two-component LDA predicts that Mn2Fe5Al in I4/mmm, #139 (vacancy: Fe1) has a share of the positron within 2 Å of the missing Fe1 of 75 %.